First-principles data

crystal, system, functional, remark, "m_loc(Be), q = +2, PAW-sphere projection [μB]"
C-type yttrium sesquioxide, "Be_Y defect, substitutional site 8a, coordination number 6 with O ligands, mean bond length at the site 2.28 Å", r2SCAN, this charge state isn't settled, -0.01